{"compound": "dolomite CaMg(CO₃)₂", "method": "DFT (r2SCAN)", "κph,a (300 K, r2SCAN BTE) [W m⁻¹ K⁻¹]": 7.66, "phonon thermal conductivity along b at room temperature from r²SCAN Boltzmann transport calculations [W m⁻¹ K⁻¹]": 7.66, "c-axis lattice thermal conductivity at room temperature from the Boltzmann transport equation with r2SCAN [W m⁻¹ K⁻¹]": 6.23, "phonon mean free path at 50% cumulative lattice thermal conductivity at room temperature (BTE, r2SCAN) [nm]": 17.9, "κL (avg., isotopically pure, 300 K, r2SCAN-BTE) [W m⁻¹ K⁻¹]": 7.23, "four-phonon contribution to the total scattering rate of heat-carrying phonons at room temperature (BTE, r2SCAN) [%]": 14.2, "measured": "thermal conductivity = 4.7 W/(m K) (dolomite, single crystal, in the basal plane, 298 K), thermal conductivity = 4.3 W/(m K) (dolomite, single crystal, along c, 298 K)"}
{"compound": "Cu₂ZnGeTe₂Se₂", "space_group": "C2", "method": "r2SCAN+rVV10", "κph,a (300 K, r2SCAN BTE) [W m⁻¹ K⁻¹]": 6.76, "phonon thermal conductivity along b at room temperature from r²SCAN Boltzmann transport calculations [W m⁻¹ K⁻¹]": 7.11, "c-axis lattice thermal conductivity at room temperature from the Boltzmann transport equation with r2SCAN [W m⁻¹ K⁻¹]": 7.34, "phonon mean free path at 50% cumulative lattice thermal conductivity at room temperature (BTE, r2SCAN) [nm]": 134.6, "κL (avg., isotopically pure, 300 K, r2SCAN-BTE) [W m⁻¹ K⁻¹]": 7.11, "four-phonon contribution to the total scattering rate of heat-carrying phonons at room temperature (BTE, r2SCAN) [%]": 13.8}